Simulation summary

Within GGA-PBE, YIn<sub>2</sub>N<sub>3</sub> (space group P-3m1, trigonal) (on the lattice of YSc2N3) is found to have a lowest Γ-point phonon frequency excluding acoustic modes (imaginary reported as negative) of 108.4 cm^-1.
A nanosheet of MoSSe (-1% biaxial strain in its plane) was studied in GFN1-xTB (tight binding), where its lowest Γ-point phonon frequency excluding acoustic modes (imaginary reported as negative) equals 177.6 cm^-1.
hafnium nitride (HfN) (space group P6<sub>3</sub>/mmc, hexagonal) (at 15 GPa) was studied in PET-OMAD-S (machine-learned potential), where its lowest Γ-point phonon frequency excluding acoustic modes (imaginary reported as negative) equals 136.4 cm^-1.
Within revTPSS, LiBr2F (space group P4/mmm) (remark: doubtful) is found to have a lowest Γ-point phonon frequency excluding acoustic modes (imaginary reported as negative) of -763.6 cm^-1.
AgCuO (space group Cmme, orthorhombic) (-1% uniaxial strain along [001]) was studied in GGA-PBEsol, where its lowest Γ-point phonon frequency excluding acoustic modes (imaginary reported as negative) equals 34.53 cm^-1.
Within GGA-PBEsol, RbZn<sub>2</sub>Al<sub>2</sub> (space group I4/mmm, tetragonal) is found to have a lowest Γ-point phonon frequency excluding acoustic modes (imaginary reported as negative) of 70.28 cm^-1.
Within GGA-PBE, HgCdSe<sub>2</sub> (space group P3m1, trigonal) is found to have a lowest Γ-point phonon frequency excluding acoustic modes (imaginary reported as negative) of 27.08 cm^-1.
Ge<sub>3</sub>Si (space group P-6m2, hexagonal) was studied in Tersoff (force field), where its lowest Γ-point phonon frequency excluding acoustic modes (imaginary reported as negative) equals 78.24 cm^-1.
Within Stillinger-Weber (force field), Cd<sub>4</sub>ZnTe<sub>5</sub> (space group Imm2, orthorhombic) is found to have a lowest Γ-point phonon frequency excluding acoustic modes (imaginary reported as negative) of 44.26 cm^-1.
Within SevenNet-0 (machine-learned potential), Ti<sub>4</sub>Ru<sub>2</sub>CN (space group P-3m1, trigonal) is found to have a lowest Γ-point phonon frequency excluding acoustic modes (imaginary reported as negative) of 61.79 cm^-1.
Within GGA-PBEsol, PbSn2SSe2 (space group P-3m1) (-3.6% biaxial strain in the (11-20) plane) is found to have a lowest Γ-point phonon frequency excluding acoustic modes (imaginary reported as negative) of 32.01 cm^-1.
Within EAM (force field), Ti<sub>2</sub>TaCo<sub>3</sub> (space group Cm, monoclinic) is found to have a lowest Γ-point phonon frequency excluding acoustic modes (imaginary reported as negative) of 84.63 cm^-1.
zinc metatitanate (ZnTiO<sub>3</sub>) (space group Imma, orthorhombic) was studied in CHGNet 0.3.0 (machine-learned potential), where its lowest Γ-point phonon frequency excluding acoustic modes (imaginary reported as negative) equals -223.5 cm^-1.
PbLa<sub>2</sub>ZrO<sub>6</sub> (space group R32, rhombohedral) was studied in MACE-MPA-0 (machine-learned potential), where its lowest Γ-point phonon frequency excluding acoustic modes (imaginary reported as negative) equals -248.5 cm^-1.
AgAl (space group Pmmn, orthorhombic) (+2.4% biaxial strain in the (010) plane, other dimensions held) was studied in GGA-PBE, where its lowest Γ-point phonon frequency excluding acoustic modes (imaginary reported as negative) equals 83.25 cm^-1.
Within DFT-LDA, chalcopyrite zinc germanium arsenide is found to have a lowest Γ-point phonon frequency excluding acoustic modes (imaginary reported as negative) of 68.15 cm^-1.
Within GGA-PBE, a nanosheet of MoWS<sub>4</sub> is found to have a lowest Γ-point phonon frequency excluding acoustic modes (imaginary reported as negative) of 143.4 cm^-1.
PbZnS<sub>2</sub> (space group P3m1, trigonal) was studied in revPBE, where its lowest Γ-point phonon frequency excluding acoustic modes (imaginary reported as negative) equals 31.86 cm^-1.
Na<sub>2</sub>CoGaO<sub>4</sub> (space group C2/m, monoclinic) (+2.4% uniaxial strain along [010], other dimensions held) was studied in GGA-PBEsol, where its lowest Γ-point phonon frequency excluding acoustic modes (imaginary reported as negative) equals 168.6 cm^-1.
Pb2MgSe2Te (space group P-3m1) (+2.4% uniaxial strain along [0001]) was studied in vdW-DF-C09, where its lowest Γ-point phonon frequency excluding acoustic modes (imaginary reported as negative) equals 53.40 cm^-1.
Within GFN1-xTB (tight binding), silicon carbide (SiC) (space group P-6m2, hexagonal) (+1.2% biaxial strain in the (0001) plane) is found to have a lowest Γ-point phonon frequency excluding acoustic modes (imaginary reported as negative) of 14.95 cm^-1.
silver chromium diselenide (AgCrSe<sub>2</sub>) (space group R3m, rhombohedral) (+1% biaxial strain in the (0001) plane) was studied in GGA-PBE, where its lowest Γ-point phonon frequency excluding acoustic modes (imaginary reported as negative) equals 41.23 cm^-1.
Within MACE-MPA-0 (machine-learned potential), ScInAl<sub>2</sub>O<sub>6</sub> (space group R3, rhombohedral) (+1% biaxial strain in the (11-20) plane) is found to have a lowest Γ-point phonon frequency excluding acoustic modes (imaginary reported as negative) of 165.6 cm^-1.
Within r²SCAN, a nanosheet of tantalum disulfide (TaS<sub>2</sub>) is found to have a lowest Γ-point phonon frequency excluding acoustic modes (imaginary reported as negative) of 223.6 cm^-1.
Zr<sub>2</sub>InN<sub>2</sub> (space group I4/mmm, tetragonal) (at 2 GPa) was studied in PET-OMat-S (machine-learned potential), where its lowest Γ-point phonon frequency excluding acoustic modes (imaginary reported as negative) equals 87.01 cm^-1.
Within PET-OMat-S (machine-learned potential), Co4GaGe3 (space group Pmc21) is found to have a lowest Γ-point phonon frequency excluding acoustic modes (imaginary reported as negative) of 60.92 cm^-1.
Al<sub>2</sub>PSb (space group R3m, rhombohedral) (-1.5% biaxial strain in the (10-10) plane, other dimensions held) was studied in GGA-PBEsol, where its lowest Γ-point phonon frequency excluding acoustic modes (imaginary reported as negative) equals 62.45 cm^-1.
Within GGA-PBE, In<sub>5</sub>AlN<sub>6</sub> (space group Pmm2, orthorhombic) is found to have a lowest Γ-point phonon frequency excluding acoustic modes (imaginary reported as negative) of 66.34 cm^-1.
Within GGA-PBE, LiPF6 (space group R-3) (+3% biaxial strain in the (0001) plane, other dimensions held) is found to have a lowest Γ-point phonon frequency excluding acoustic modes (imaginary reported as negative) of 33.99 cm^-1, a mean high-frequency relative permittivity of 1.811, a long-wavelength refractive index n<sub>∞</sub> averaged over polarisation directions of 1.346 and a birefringence n<sub>∥</sub> − n<sub>⊥</sub> relative to the optic axis of 0.000.
Within PET-OMat-S (machine-learned potential), La<sub>2</sub>RuAlO<sub>6</sub> (space group P4/mmm, tetragonal) is found to have a lowest Γ-point phonon frequency excluding acoustic modes (imaginary reported as negative) of -72.43 cm^-1.
Ga<sub>2</sub>Al<sub>2</sub>SbAs<sub>3</sub> (space group R3m, rhombohedral) was studied in GGA-PBE, where its lowest Γ-point phonon frequency excluding acoustic modes (imaginary reported as negative) equals 42.78 cm^-1.
Within PW91, CuAu-type InGaAs<sub>2</sub> is found to have a lowest Γ-point phonon frequency excluding acoustic modes (imaginary reported as negative) of 56.81 cm^-1.